Q: What does r²SCAN+rVV10//rev-vdW-DF2 give for the reaction HCl* → Cl* + H* on Si-terminated PtSi(011) (axes b < a < c) precovered with 7.6 Pt per nm² (1.58 nm² cell) (remark: not checked against measurements; an adsorbed state may be short-lived; the surface itself rearranges; the layer rearranges into a lower form than its reference; the layer has a lower arrangement that the search missed)?
A: The surface reaction energy ΔE, each adsorbate in its own cell is -1.62 eV.

Q: What does optB88-vdW//rev-vdW-DF2 give for CO₂ dissociation to CO + O on Ir(211) with 9.1 preadsorbed CO per nm² (surface cell area 1.09 nm²) (remark: not checked against measurements)?
A: The surface reaction energy ΔE, each adsorbate in its own cell is 0.42 eV.

Task: estimate the HSE06-D3(BJ)//r²SCAN+rVV10 result for the reaction O-InMe2* + glycol → O-InMe(OCH2CH2OH)* + CH4 (co-reactant's ligand exchange; following O-H* + InMe3 → O-InMe2* + CH4; the grafted In is bonded to one O and one OH of the surface) on α-cristobalite SiO2(101) with 4.9 single silanols per nm² (1.63 nm² cell) (remark: not checked against measurements).
Answer: ΔE_rxn (separated reactants → separated products) -0.90 eV, net energy change from isolated reactants to isolated products at the most favorable site examined -1.33 eV, reaction energy ΔEr before product desorption, referenced to the separated reactants -1.11 eV and gaseous product desorption energy 0.20 eV

Q: What does optB88-vdW//rev-vdW-DF2 give for Al(C₂H₅)₃F* → Al(C₂H₅)₃* + F* on the Al-terminated D0₂₃ ZrAl₃(110) surface (remark: this method puts whole depositions too far uphill)?
A: The surface reaction energy ΔE, each adsorbate in its own cell is 0.15 eV.

Q: What does RPBE//r²SCAN+rVV10 give for the etch step (*Ge)2(*GeH)GeBr + HBr(g) → (*Ge)(*GeH)GeBr2 + *GeH (HBr breaking the Ge-Ge back bond) on germanium (100) surface in the 2×1 reconstruction with one hydrogen atom at each end of every dimer (1.28 nm² surface cell) (remark: not checked against measurements)?
A: The E(product) − E(separated reactants) is 0.56 eV.

Q: What does r²SCAN+rVV10//rev-vdW-DF2 give for the dissociation of adsorbed AlH(CH₃)₂Cl into adsorbed AlH(CH₃)Cl and CH₃ on the Al-terminated NiAl(100) surface (remark: this method puts whole depositions too far uphill; a bond is so stretched that an adsorbate may be little more than its pieces)?
A: The surface reaction energy ΔE, each adsorbate in its own cell is -0.59 eV.

Task: estimate the RPBE//rev-vdW-DF2 result for the surface reaction SiH₂I₂_ad → SiHI₂_ad + H_ad on Si-terminated TaSi₂(101̄2) in the presence of 7.9 coadsorbed Br per nm² (surface cell area 1.53 nm²) (remark: not checked against measurements; the surface itself rearranges; an adsorbed state may be short-lived; it may split as it lands; the layer has a lower arrangement that the search missed; may include a further rebuilding of the surface).
Answer: surface reaction energy ΔE, each adsorbate in its own cell 1.65 eV

Q: What does rev-vdW-DF2 give for Al–Cl bond cleavage in surface-bound Al(N(CH₃)₂)3Cl, giving adsorbed Al(N(CH₃)₂)3 and adsorbed Cl, on Al/Cu-terminated η2-CuAl(001) (lattice axes b < c < a) (remark: this method puts whole depositions too far uphill)?
A: The surface reaction energy ΔE, each adsorbate in its own cell is 0.25 eV.